Calculations on ZrNb3CN3 in #156 with DFT (PBEsol) yield a lowest zone-centre optic mode frequency (negative when imaginary) of 110.7 cm⁻¹.
With PET-OMat-S (machine-learned potential), we obtain for HfAuIn in #139 a lowest zone-centre optic mode frequency (negative when imaginary) of 37.91 cm⁻¹.
Calculations on VIrCuGa in #216 with DFT (PBEsol) yield a lowest zone-centre optic mode frequency (negative when imaginary) of 108.9 cm⁻¹.
With DFT (PBEsol), we obtain for Co6Pd in #166 a lowest zone-centre optic mode frequency (negative when imaginary) of 64.45 cm⁻¹.